We ran r2SCAN on HSE06 geometries on the B_{C}–B_{C} center in 4H-carborundum (4H polytype, charge -1, spin 1/2, on the quasi-cubic site of C and the quasi-cubic site of C, about Cs symmetry, nucleus: Si with 3 C at 1.89 to 1.91 Å and 1 B at 1.92 Å, 1.92 Å from the atom with the most spin, mean of 2 alike) and found that its net spin on the atom (in its Voronoi cell) is 0.000 electrons.
We ran r2SCAN on HSE06 geometries on Sb on Si's site next to interstitial C in diamond cubic Si [Fd-3m] (charge +2, spin 1/2, about Cs symmetry, nucleus: Si with 1 C at 1.82 Å, 2 Si at 2.33 Å and 1 Sb at 2.68 Å, 1.82 Å from the atom with the most spin) and found that its net spin on the atom (in its Voronoi cell) is 0.008 electrons.
When the C_{O}–C_{O} center in monoclinic hafnium(IV) oxide (charge +1, spin 1/2, on the O site with 3 Hf at a mean 2.08 Å and the O site with 3 Hf at a mean 2.08 Å, about C1 symmetry, nucleus: Hf with 5 O at 2.08 to 2.18 Å and 2 C at 2.22 to 2.29 Å, 2.29 Å from the atom with the most spin) is calculated with PBEsol on HSE06 geometries, the net spin on the atom (in its Voronoi cell) is 0.154 electrons.
We ran DD-PBE0 on HSE06 geometries on the C_{O}–C_{Si} center in alpha-quartz silicon(IV) oxide [P3221] (charge +1, spin 1/2, about C1 symmetry, nucleus: Si with 4 O at 1.59 to 1.70 Å, 4.01 Å from the atom with the most spin) and found that its net spin on the atom (in its Voronoi cell) is 0.003 electrons.